Computed values

compound  space group  system  theory  remark  result
ordered Sn0.5Ge0.5S0.5Se1.5  -  2D sheet  r²SCAN  -  unit cell dimension a 3.681 Å; cell length b 6.378 Å; thickness between the outermost atoms 3.131 Å
CoNiSi4  R-3m, #166  neutral Ni on the Si site (NiSi) (10-fold site), 24-atom cell  PBEsol  -  D(E) averaged from about 0.4 eV below to about 0.4 eV above E_F 0.351 states/eV per atom
InGaAsBi  R3m, #160  -  PET-OMat-S+D3(BJ) (machine-learned potential)  without LO-TO splitting  highest optical phonon frequency at Γ 235 cm-1
RhCo (11-20) surface  P-6m2, #187  7.9 Å film  LDA (VWN)  doubtful: it includes the strain energy of another functional's geometry  surface energy γ 3.0 J m⁻²
HFeSe2  Pnnm, #58  -  LDA  doubtful  D(E) averaged from about 0.2 eV below to about 0.2 eV above E_F 0.583 states/eV per atom; spin polarisation near the Fermi level 1.08 %
CaBe2Ge2  P4/nmm, #129  neutral Ca self-interstitial (Ca_i), 30-atom cell  LDA  -  D(E) averaged from about 0.4 eV below to about 0.4 eV above E_F 0.158 states/eV per atom
CsI3 (001) surface  Pnma, #62  10.1 Å film  PBE  -  CBM depth below vacuum 4.0 eV
Li2ZrMoO6  R3, #146  neutral Zr on the Mo site (ZrMo), 40-atom cell, from the pure elements  PBEsol  doubtful: it includes the strain energy of another functional's geometry  defect formation enthalpy ΔH_f 0.4 eV